rhombohedral Ti-In compound Ti₃In₂ [#166], (0001)-oriented surface, 4.9-Å-thick slab / r2SCAN meta-GGA / electronic DOS in a window of about ±0.2 eV centered on the Fermi energy: 1.017 states/eV per atom / electron spin polarization in an energy window around EF: 10.42 % / largest atomic spin magnetic moment: 1.188 μ_B
tetragonal Ti-Cr-Rh compound Ti₅CrRh₄ [#123], (110)-oriented surface, 6.3-Å-thick slab / DFT (PBEsol) (remark: doubtful) / electronic DOS in a window of about ±0.2 eV centered on the Fermi energy: 1.026 states/eV per atom
Ag5Cu [P-3m1] / r2SCAN meta-GGA / electronic DOS in a window of about ±0.2 eV centered on the Fermi energy: 0.260 states/eV per atom
tetragonal hafnium ruthenium silicide (HfRu₂Si₂) [#139] / r2SCAN meta-GGA / electronic DOS in a window of about ±0.2 eV centered on the Fermi energy: 0.301 states/eV per atom
trigonal W-Ru-Ir-Cu compound W₂RuIr₄Cu [#156], (112̄0)-oriented surface, 6.8-Å-thick slab / BLYP / electronic DOS in a window of about ±0.2 eV centered on the Fermi energy: 1.065 states/eV per atom
trigonal Sr-Pt-In compound Sr₂PtIn₆ [#164] / HISS+SOC (remark: doubtful) / electronic DOS in a window of about ±0.2 eV centered on the Fermi energy: 0.479 states/eV per atom
scandium zirconium nitride (Sc₂ZrN₃), slab model of the (001) surface, around 10 Å thick, {110} surface in the parent cubic setting, substitutional In on the outermost Sc sites / TM / electronic DOS in a window of about ±0.2 eV centered on the Fermi energy: 0.229 states/eV per atom
tetragonal Pt-Ag compound PtAg₈ [#139], (001)-oriented surface, 8.0-Å-thick slab / HISS (remark: doubtful) / electronic DOS in a window of about ±0.2 eV centered on the Fermi energy: 0.247 states/eV per atom
tetragonal Mg-Sn compound Mg₂Sn₅ [#127], (100)-oriented surface, 15.6-Å-thick slab / DFT (PBEsol) / electronic DOS in a window of about ±0.2 eV centered on the Fermi energy: 0.440 states/eV per atom
hexagonal lanthanum zinc silicide (LaZnSi) [#187] / r²SCAN+SOC / electronic DOS in a window of about ±0.2 eV centered on the Fermi energy: 0.674 states/eV per atom / average electron speed at the Fermi level: 3.412 10⁵ m/s
tetragonal Rh-Ni compound RhNi₄ [#87], (100)-oriented surface, 8.4-Å-thick slab / DFT (PBEsol) / electronic DOS in a window of about ±0.2 eV centered on the Fermi energy: 1.531 states/eV per atom / electron spin polarization in an energy window around EF: -56.94 % / largest atomic spin magnetic moment: 0.815 μ_B
Ti2Ta2Ru3Cu [R3m], (11-20) surface, 6.6 Å film / r2SCAN meta-GGA / electronic DOS in a window of about ±0.2 eV centered on the Fermi energy: 0.805 states/eV per atom
tetragonal Ru-Pt compound Ru₄Pt₃ [#139], (110)-oriented surface, 5.7-Å-thick slab / HSE06 hybrid DFT / electronic DOS in a window of about ±0.2 eV centered on the Fermi energy: 0.771 states/eV per atom
rhombohedral Ge₄C [#166], (112̄0)-oriented surface, 5.6-Å-thick slab / r2SCAN meta-GGA / electronic DOS in a window of about ±0.2 eV centered on the Fermi energy: 0.309 states/eV per atom
Rh [R-3m] / HSE06 hybrid DFT / electronic DOS in a window of about ±0.2 eV centered on the Fermi energy: 1.062 states/eV per atom / average electron speed at the Fermi level: 5.259 10⁵ m/s
tetragonal Nb-Au-Zn compound NbAu₂Zn₃ [#123] / r2SCAN meta-GGA / electronic DOS in a window of about ±0.2 eV centered on the Fermi energy: 0.402 states/eV per atom